Calculated properties

1. monoclinic Mg3Cd2Zn3O8 in #8, neutral vacant magnesium site (Vac_Mg) (site 1 of 3), 32-atom cell, from the pure elements: r2SCAN ΔE_f 8.77 eV
2. tetragonal In2SnTe in #122, neutral indium antisite on the tin site (In_Sn), 32-atom cell, from the pure elements: r2SCAN+D3(BJ) ΔE_f 0.67 eV